Computed values

formula  case  theory  remark  result
a-SiO2 with an OH site density of 4.1 sites/nm²  reaction O-H* + Ru(C6H6)(chd) → O-Ru(C6H6)(chd·H)* (Ru(C6H6)(chd) = (benzene)(1,3-cyclohexadiene)ruthenium), A = 1.45 nm² per cell  optB88-vdW//r²SCAN+rVV10  r2SCAN+rVV10 missed its lab check on barriers; a lower path may exist; one patch of a glass that a learned potential made; the slab has a lower form  ΔE‡ (from the adsorbed state) 0.76 eV; ΔE‡ relative to the separated reactants -0.52 eV
otherwise clean Si(001)-2×1, calculated in a cell of four dimers  reaction Cl* + H* → HCl(g) (recombinative desorption) at the two atoms of one dimer (Si-Cl and Si-H), A = 1.18 nm² per surface cell  r²SCAN+rVV10  this method missed its lab check on barriers; no saddle was found  barrier height 2.93 eV
clean GaAs(001) β2(2×4)  reaction PH3(g) → PH2* + H* (dissociative adsorption; PH2 goes to the Ga atom and H to the As atom) at a threefold atom at the trench's edge and the dimer atom that it bears (bare Ga and bare As), A = 2.55 nm² per surface cell  RPBE//r²SCAN+rVV10  r2SCAN+rVV10 missed its lab check on barriers  transition-state energy relative to the adsorbed state 1.11 eV; ΔETS with reactants at infinite separation as reference 0.92 eV; activation energy of the reverse reaction 1.05 eV
Cl-terminated Si0.5Ge0.5(001)-(2×1), pseudomorphically strained to Si (−2.0%)  reaction SiH4(g) + Cl* → H* + SiH3Cl(g) (exchange with a surface group; the two bonds swap partners) at a surface Si atom, A = 2.36 nm² per surface cell  RPBE//r²SCAN+rVV10  not checked against measurements; one random arrangement of the alloy  transition-state energy relative to the adsorbed state 1.99 eV; ΔETS with reactants at infinite separation as reference 2.06 eV; backward barrier from the adsorbed products 1.39 eV; overall reaction barrier, maximum energy rise from any state to a subsequent state, including product desorption 2.06 eV
amorphous Al2O3 with 7.2 OH per nm²  reaction GaCl3 → GaCl2* + Cl*, 1.11 nm² cell  r²SCAN+rVV10  this method missed its lab check on barriers; a higher saddle may lie on the way; includes a surface proton's move; one patch of a glass that a learned potential made; other bonds change too; the slab has a lower form  ΔE‡ (from the adsorbed state) 0.44 eV
β-Si3N4(0001) with 6.0 × 10¹⁴ cm⁻² OH and 6.0 × 10¹⁴ cm⁻² NH  reaction AcOH → OAc* + H* (by O-H scission, opening one of the surface's Si-N bonds; AcOH = acetic acid), A = 1.50 nm² per cell  HSE06-D3(BJ)//r²SCAN+rVV10  r2SCAN+rVV10 missed its lab check on barriers; a higher saddle may lie on the way; a lower path may exist; the slab has a lower form  ΔE‡ (from the adsorbed state) 1.93 eV; ΔE‡ relative to the separated reactants 1.15 eV
a-HfO2 with 6.7 F/nm²  reaction F* + BuSH → SBu* + HF (BuSH = butanethiol), A = 1.19 nm² per cell  rev-vdW-DF2//r²SCAN+rVV10  r2SCAN+rVV10 missed its lab check on barriers; includes a rearrangement of the surface; one patch of a glass that a learned potential made; the slab has a lower form  ΔE‡ (from the adsorbed state) 1.47 eV
clean Ge(100)-p(2×2) with buckled dimers  reaction Hf(NMe2)4 → Hf(NMe2)3* + NMe2* (dissociative adsorption), A = 1.28 nm² per surface cell  HSE06-D3(BJ)//r²SCAN+rVV10  r2SCAN+rVV10 missed its lab check on barriers  transition-state energy relative to the adsorbed state 0.36 eV; ΔETS with reactants at infinite separation as reference -2.61 eV; activation energy of the reverse reaction 0.21 eV